Calculated properties

r2SCAN+rVV10//rev-vdW-DF2 run on surface reaction HCHO_ads → CH₂_ads + O_ads on Mo(110) with 6.2 × 10¹⁴ cm⁻² of preadsorbed I, 1.12 nm² cell (remark: the same calculation in rev-vdW-DF2 missed its lab check on clean surfaces' barriers) finished: activation barrier from the adsorbed reactant = 0.37 eV, reverse activation barrier from the separately adsorbed products = 2.21 eV, energy of the transition state less that on the clean surface, both relative to the gas = 0.97 eV
RPBE//rev-vdW-DF2 run on cleavage of one Cl atom from adsorbed SiBr₃Cl to form SiBr₃* and Cl* on the Sc/Si termination of ScSi(010) (axes chosen so that c < a < b) (remark: the path may rise further; it probably has a faster way to split; only an estimate, as no saddle converged; further bonds break past the saddle) finished: activation barrier from the adsorbed reactant = 0.00 eV, energy of the transition state relative to the gas-phase reactant = -2.00 eV
r2SCAN+rVV10//rev-vdW-DF2 run on SiI₂OH* → SiIOH* + I* on the Mo/Si-terminated (110) surface of tetragonal MoSi₂ (remark: the same calculation in rev-vdW-DF2 missed its lab check) finished: activation barrier from the adsorbed reactant = 0.09 eV
optB88-vdW//rev-vdW-DF2 run on the reaction CHCC* → CHC* + C* on Al-terminated NiAl(100) (remark: the same calculation in rev-vdW-DF2 missed its lab check; a much lower path may exist) finished: activation barrier from the adsorbed reactant = 2.12 eV
RPBE//rev-vdW-DF2 run on Ru(acac)3* -> Ru(CH₃C(O)CHC(CH₂)O)(acac)2* + H* on Ru(0001), NH precoverage 5.7 per nm², 1.59 nm² cell, acac: acetylacetonate (remark: the reactant is unbound in this method, so this means little) finished: activation barrier from the adsorbed reactant = 0.23 eV
optB88-vdW//rev-vdW-DF2 run on Si₃H₈* dissociation into SiH₃SiHSiH₃* and H* on Si-terminated Mo₃Si(110) with 17.0 preadsorbed O atoms per nm², 1.35 nm² cell (remark: the same calculation in rev-vdW-DF2 missed its lab check on clean surfaces' barriers; the surface itself rearranges; the layer rearranges into a lower form than its reference; an adsorbed state may be short-lived; it may split as it lands; the layer has a lower arrangement that the search missed; the saddle has no imaginary mode on a rigid slab; counts from the reactant's rearranged layer; the top may be too high, as its layer is in a higher form than the reactant's; the search may have missed a lower arrangement of the layer; may include a further rebuilding of the surface) finished: activation barrier from the adsorbed reactant = 1.48 eV
RPBE//rev-vdW-DF2 run on the reaction C2H2* → 2 CH* on Si-terminated HfSi(210) (axes b < c < a) finished: activation barrier from the adsorbed reactant = 1.29 eV, energy of the transition state relative to the gas-phase reactant = -0.33 eV
optB88-vdW//rev-vdW-DF2 run on reaction AlH(N(CH3)2)* → AlH* + N(CH3)2* on Al/Cu-terminated θ-CuAl2(101) (remark: the same calculation in rev-vdW-DF2 missed its lab check) finished: activation barrier from the adsorbed reactant = 0.95 eV
r2SCAN+rVV10//rev-vdW-DF2 run on reaction Ir(EtCp)(cod)* → Ir(cyclo[CH2CH2CHCHCH2CHCHCH])(EtCp)* + H* on Ir(100), cod: 1,5-cyclooctadiene (remark: the same calculation in rev-vdW-DF2 missed its lab check) finished: activation barrier from the adsorbed reactant = 0.46 eV, energy of the transition state relative to the gas-phase reactant = -1.77 eV
optB88-vdW//rev-vdW-DF2 run on the reaction CH3CH(CH3)NCC* → CH3CH(CH3)N* + C2* on Co/Si-terminated CoSi2(110) (remark: the same calculation in rev-vdW-DF2 missed its lab check) finished: activation barrier from the adsorbed reactant = 0.61 eV
r2SCAN+rVV10//rev-vdW-DF2 run on reaction Rh(acac)(cod)* → Rh(cod)* + acac* on Rh(211) precovered with 7.9 NH per nm², 1.78 nm² cell, acac: acetylacetonate, cod: 1,5-cyclooctadiene (remark: the same calculation in rev-vdW-DF2 missed its lab check on clean surfaces' barriers; the slab's lower magnetic state isn't used) finished: activation barrier from the adsorbed reactant = 0.96 eV
optB88-vdW//rev-vdW-DF2 run on dissociation of adsorbed CH₃CCHC(CH₂)O into adsorbed CH₂CCHC(CH₂)O and H on Ni/Si-terminated NiSi(010) (b < a < c setting) (remark: the same calculation in rev-vdW-DF2 missed its lab check) finished: activation barrier from the adsorbed reactant = 0.98 eV